Simulation summary

- CaPd2Ge2 (I4/mmm): r2SCAN meta-GGA density of states within about 0.2 eV of the Fermi level 0.515 states/eV per atom
- Sn2CGe (R3m): DFT (PBEsol) density of states within about 0.2 eV of the Fermi level 0.188 states/eV per atom, mean Fermi velocity 4.544 10⁵ m/s